First-principles data

We ran HSE06 on the point defect In_Sb (site 2 of 2) in GeSb2Te4 in R3m, No. 160 (1 in 8) (remark: doubtful: it includes the strain energy of another functional's geometry) and found that its ΔE_sub is -0.60 eV.
We ran HSE06 on the point defect Bi_Pb (site 1 of 2) in ordered Sr0.5Ca0.5PbTe2 in P2/m, No. 10 (1 in 8) and found that its ΔE_sub is 1.65 eV.
We ran r²SCAN on the point defect Sb_Au in Hf2AuN in P63/mmc, No. 194 (1 in 8) and found that its ΔE_sub is 0.13 eV.
When the point defect N_C (site 5 of 6) in Ta2TiSi3C6 in P3m1, No. 156 (1 in 18) is calculated with PET-OMAD-S (machine-learned potential), the ΔE_sub is -1.91 eV.
When the point defect In_Y in Y3ScO6 in R-3, No. 148 (1 in 12) is calculated with r²SCAN, the ΔE_sub is 5.48 eV.
When Pb substituting for Sb in Sc4CuC2Sb in P-6m2 (1 in 4) is calculated with HSE06 (remark: doubtful: the cells may differ in a second way, such as a distortion that only some of them made, so their differences needn't come from the stated change), the ΔE_sub is 0.43 eV.
We ran SevenNet-0 (machine-learned potential) on the point defect Co_Ni (site 3 of 3) in Pt2PdNi3 in C2, No. 5 (1 in 18) and found that its ΔE_sub is 0.12 eV.
We ran r2SCAN-L on the point defect Bi_Ta (site 1 of 2) in SrTa4O11 in P6322, No. 182 (1 in 8) (remark: doubtful: it includes the strain energy of another functional's geometry) and found that its ΔE_sub is 7.90 eV.
We ran PBEsol on the point defect La_Ti in ilmenite NiTiO3 in R-3, No. 148 (1 in 8) (remark: not the ground state) and found that its ΔE_sub is 1.70 eV.
We ran r²SCAN on the point defect Sc_Y in YCuSi in P63/mmc, No. 194 (1 in 8) and found that its ΔE_sub is 0.44 eV.
When the point defect C_N (next to 2 Ga and 2 In) in ordered In0.4Ga0.4Al0.2N in Cm, No. 8 (1 in 25) is calculated with r²SCAN, the ΔE_sub is 3.27 eV.
We ran MACE-MPA-0 (machine-learned potential) on the point defect C_S in V5S4 in I4/m, No. 87 (1 in 12) and found that its ΔE_sub is 1.66 eV.
We ran r²SCAN on the point defect Cd_Zn in Sr2ZnS3 in Pnma, No. 62 (1 in 8) and found that its ΔE_sub is 0.52 eV.
When the point defect Y_Sc (next to 4 Ga, 3 Pd and 1 Rh) in Sc4RhPdGa2 in R-3m, No. 166 (1 in 16) is calculated with PET-OMAD-S (machine-learned potential), the ΔE_sub is 0.30 eV.
We ran BEEF-vdW on the point defect Zn_Ga in La2Ni2Ga in C2/c, No. 15 (1 in 6) (remark: doubtful: it includes the strain energy of another functional's geometry) and found that its ΔE_sub is 0.57 eV.
When the point defect Nb_Pt in Sn3PtS7Te in R3m, No. 160 (1 in 4) is calculated with r²SCAN, the ΔE_sub is -1.56 eV.
When the point defect Pt_Mn in namansilite (NaMnSi2O6) (1 in 4) is calculated with PBEsol, the ΔE_sub is 4.16 eV.
When the point defect In_Cd (next to 4 Te) in ordered Mg0.5Cd0.5Se0.25Te0.75 in R3m, No. 160 (1 in 8) is calculated with MACE-MPA-0 (machine-learned potential), the ΔE_sub is 0.70 eV.
We ran PBEsol on the point defect Si_Ga (9-fold site) in LaPt6Ga4 in P-6m2, No. 187 (1 in 12) and found that its ΔE_sub is -0.59 eV.
When Bi substituting for Se (next to 4 Zn) in HgZn3Se2Te2 in P3m1 (1 in 8) is calculated with MACE-MPA-0 (machine-learned potential), the ΔE_sub is 1.95 eV.
We ran PBEsol on C substituting for N in Sc4Ge2N in I4/mmm (1 in 5) and found that its ΔE_sub is 2.46 eV.
We ran HSE06 on the point defect As_Sb (site 1 of 2) in Sc8BiSb5 in I-4, No. 82 (1 in 10) (remark: doubtful: it includes the strain energy of another functional's geometry) and found that its ΔE_sub is -0.60 eV.
We ran r²SCAN on the point defect Fe_Mn in Mn3Co8Si5 in Pm-3m, No. 221 (1 in 6) and found that its ΔE_sub is 0.25 eV.
When Pb substituting for Al in Ga2AlSb3 in P31m (1 in 6) is calculated with r2SCAN+rVV10 (remark: doubtful), the ΔE_sub is 1.33 eV.